Calculated properties

formula  space group  system  method  remark  result  expt.
Ca3ZnTaNbO9  P3m1  -  HSE06  -  average volume per atom 13 Å³ per atom  -
LiBeP  #194  -  r²SCAN  -  calculated VBM–CBM gap 1.8 eV  -
RbKC$_2$  #2  -  PBEsol  -  energy per atom referenced to the Pmmn atomic arrangement 21.48 meV atom⁻¹  -
HfZr$_4$N$_5$  #139  -  HSE06  doubtful: it includes the strain energy of another functional's geometry  ΔE$_f$ -1.9 eV atom⁻¹  -
Co$_2$Pt$_3$Ni$_2$  #160  -  r²SCAN  -  net spin moment 0.9 μ_B/atom  -
Hg$_3$Zn$_5$S$_6$Se$_2$  #156  -  Stillinger-Weber (force field)  without LO-TO splitting  top zone-centre optical mode 452 1/cm  -
HfZr$_4$Zn  #123  -1.5% biaxial strain in the (100) plane  vdW-DF-cx  -  DOS within ~0.2 eV of E$_F$ 1.288 states/eV per atom  -
Fe$_3$Al  #139  -2% biaxial strain in the (001) plane  PBEsol  -  net spin moment 1.5 μ_B/atom  unstrained Fe3Al (Fm-3m): saturation moment per atom 1.3 μB
Ga2SeS  R3m  +1% biaxial strain in the (0001) plane  r2SCAN+D3(BJ)  -  strain perpendicular to the (0001) plane -0.540 %  -
Nb3Ru  Cmcm  +3% biaxial strain in the (001) plane  r²SCAN  -  calculated VBM–CBM gap 0.0 eV  -
Al$_2$B$_6$N$_5$P$_3$  #156  -2% uniaxial strain along [1-100]  HSE06  -  calculated E$_g$^dir 1.708 eV; 50th-percentile optical transition energy 8.486 eV  -
C$_9$H$_8$INO$_2$S  #2  at 3 GPa  r2SCAN+D3(BJ)  without LO-TO splitting  top zone-centre optical mode 3176 1/cm  -